Calculated properties

| compound | space group | case | theory | remark | result | experiment |
|---|---|---|---|---|---|---|
| wurtzite CdTe | P63mc | (10-10) surface, 12.1 Å film | GGA-PBE | - | E$_{vac}$ − E$_{CBM}$ 4.12 eV | CdTe (cubic, F-43m): electron affinity 4.4 eV |
| ordered Hf$_{0.5}$Zr$_{0.5}$Al$_{3}$ | Cmcm | - | PW91 | doubtful: it includes the strain energy of another functional's geometry | mixing energy relative to ZrAl$_{3}$ and HfAl$_{3}$ in the Fmmm structure 0.116 meV/atom | - |
| NbAs | I4$_{1}$md | (1 1 0)-oriented surface, thickness t = 6.1 Å | GGA-PBEsol | - | nearest-neighbor distance averaged over all atoms 2.546 angstrom; separation of the film's two opposite outermost atomic planes 5.007 angstrom; minimum interatomic distance 2.442 angstrom | - |
| zinc-blende CdS | F-43m | - | r²SCAN | - | longitudinal sound velocity v$_{l}$ (polycrystalline) 4.228 km s⁻¹; transverse acoustic velocity v$_{T}$ in polycrystalline form 1.918 km s⁻¹; θ$_{D}$ from the mean sound velocity 218.7 K | CdS (P63mc): longitudinal speed of sound 4.47 km/s, Debye temperature 215 K (from elastic constants, low-temperature limit, T = 0); CdS (wurtzite, P63mc): transverse speed of sound 1.84 km/s |